formula	case	method	remark	d(H–Ge) at the TS (bond formed) [angstrom]	d(C–H) at the TS (bond cleaved) [angstrom]	R(B-C) in the transition-state geometry, shorter of the two bonds broken [angstrom]	TS bond length of the longer of the two B–C bonds that are cleaved [angstrom]	lower bound on ν_imag at the transition state [cm^-1]
Ge monolayer on Si(001)-(2×1), bare except at the reaction site	reaction B(C2H5)2* → BC2H5* + H* + C2H4(g) (β-hydride elimination; the group's β H atom goes to a surface Ge atom that is three or more bonds from its site) at the two atoms of one dimer (Ge-B(C2H5)2 and Ge-H), surface cell area 2.36 nm²	r2SCAN+rVV10	the saddle covers only part of the step	1.62	1.71	1.57	2.09	812